- oxygen vacancy in amorphous In–Si–O (In:Si = 14:1), site average, EF at the conduction-band edge, referenced to ½O₂: HSE06 (remark: a learned potential made the glass; not checked against measurements; some of its traps are shallow in r2SCAN, and may ionise in a larger cell) formation energy (charge 0) 3.37 eV
- amorphous oxide with a metal composition of In:Ga:Zn = 3:2:1, O atom (bonded to 1 In, 1 Ga and 1 Zn; 2.57 Å from the defect) at an O vacancy holding one H (charge -1; as H on metal; the missing O was bonded to 1 In and 2 Ga; nearest metals Ga at 1.8 Å, In at 2.4 Å, Ga at 2.8 Å, In at 3.4 Å and Ga at 3.5 Å): HSE06 on r2SCAN geometries (remark: such values missed their lab check; a learned potential made the glass; it may ionize in a larger cell; metals trap two of the electrons, and in HSE06 such forms are almost never as stable as charge +1) quadrupole coupling C_Q of ¹⁷O 6.61 MHz
- gaseous HfF4(CO), name: carbonyltetrafluorohafnium: G0W0@ωB97X-D3(BJ)//ωB97X-D3(BJ) (remark: not checked against measurements) binding energy of occupied level 7 (counted from the highest, with levels of like energy grouped) 21.1 eV, binding energy of occupied level 8 (counted from the highest, with levels of like energy grouped) 35.9 eV, binding energy of occupied level 9 (counted from the highest, with levels of like energy grouped) 36.5 eV, binding energy of occupied level 10 (counted from the highest, with levels of like energy grouped) 37.1 eV
- ZrSiO4 (space group I41/amd), Y on Zr's site, net spin 1 μB at charge 0 and 0 μB at charge -1: HISS (remark: the carrier changes its orbital on the way; from an extrapolated curve; such barriers missed their lab check, and real ones can be far lower) classical capture barrier from the configuration-coordinate curves (hole capture at charge -1) 0.11 eV, Marcus capture barrier (hole capture at charge -1) 0.13 eV
- gas-phase dissociation Sn(hmds)(OH) → Sn(OH) + hmds, hmds: bis(trimethylsilyl)amido: B2GP-PLYP-D3(BJ)//ωB97X-D3(BJ) (remark: not checked against measurements) bond dissociation energy at 0 K 3.71 eV
- alpha-CaF₂, oxygen dopant on a fluorine site (O_F), total spin moment of 0 μB in the +1 charge state and 1 μB in the 0 charge state: HSE06 (remark: a lower electronic state was found; one vibration describes it poorly; such values missed their lab check) Huang Rhys factor (charge +1, from the geometry of charge 0) 47, effective phonon energy (charge +1, along the +1/0 configuration coordinate) 73 meV, Huang Rhys factor (charge 0, from the geometry of charge +1) 180, effective phonon energy (charge 0, along the +1/0 configuration coordinate) 30 meV
- Sc adatom on a free-standing 1T-PtSe₂ monolayer with a nearest-neighbour Se divacancy across the layer, one vacancy in the top and one in the bottom face, initial adsorption site, periodic layer of 46 atoms per supercell: r2SCAN+rVV10 highest filled level relative to the vacuum (on the atom's side) -5.18 eV, lowest empty level relative to the vacuum (on the atom's side) -4.97 eV
- the aqueous cleavage of the Si-O bond of Si(OH)F2-OSi(OH)3 (a cluster model of SiO2) by HO2⁻ (keeping its O-O bond), 3 further explicit waters, etchant at 1 mol/L, associative path: ωB97M-V/SMD//B3LYP-D4 (remark: this method missed its lab check) Gibbs energy of the reactant complex relative to the separated reactants (25 °C) -45.9 kJ/mol, Gibbs energy of the first transition state relative to the separated reactants (Si-O forms and H transfer, 25 °C) -5.9 kJ/mol, Gibbs energy of the first intermediate relative to the separated reactants (adduct, 25 °C) -46.1 kJ/mol, Gibbs energy of the second transition state relative to the separated reactants (Si-O forms, 25 °C) -9.3 kJ/mol, Gibbs energy of the second intermediate relative to the separated reactants (adduct, 25 °C) -16.8 kJ/mol, Gibbs energy of the third transition state relative to the separated reactants (3 H transfers, 25 °C) 16.0 kJ/mol
- dehydrogenation of the ethyl ligand, Ru(C2H5)Cp(CO)2* → Ru(C2H4)Cp(CO)2* + H*, on Ru(10-15) bearing 8.9 CO per nm², 1.69 nm² of surface per periodic cell: harmonic transition-state theory on optB88-vdW//rev-vdW-DF2 (remark: the same calculation in rev-vdW-DF2 missed its lab check on clean surfaces' barriers; any barrier to entering the layer is left out; may be too fast, as any rise to the separated fragments isn't counted) log10 of the reaction probability per collision from the gas (300 °C, if the layer doesn't block it) -0.1
- amorphous Ga-Zn oxide (Ga:Zn = 2:1), O atom (neighbours Ga at 1.80 Å (which has 4 O), Ga at 1.90 Å (6 O), Zn at 1.99 Å (4 O)), defect-free, quenched sample 2, 1 eV broadening, energy scale calibrated to ZnO's measured peak: r2SCAN with half a core hole (remark: not checked against measurements; a learned potential made the glass) peak cross-section of the O K-edge absorption (1st of 2 peaks) 1.20 Mb, peak cross-section of the O K-edge absorption (2nd of 2 peaks) 1.01 Mb
- polar o-HfO₂ with 6.25% of the cations replaced by Er and 1.56% of the O sites left vacant as compensation, (001) film with εxx = εyy = 0% in the film plane, one Hf₃₀Er₂O₆₃ SQS supercell, homogeneous reversal, former spacer layers carrying the polarization afterwards and former polar layers acting as spacers: HSE06 on r2SCAN+rVV10 geometries (remark: 4f levels left out) calculated band gap (at the transition state) 5.46 eV
- F-43m ZnSe host with indium incorporated at 1.56% of the zinc lattice positions (3.4×10²⁰ cm⁻³), neutral dopants on a regular lattice, r2SCAN cell of the dopant-free crystal, SOC off: LAK on r2SCAN geometries (remark: not checked against measurements; its carriers are neither clearly free nor bound) share of the conduction band edge on In 8.4 %, spin splitting of the conduction band edge (minority minus majority) 0.069 eV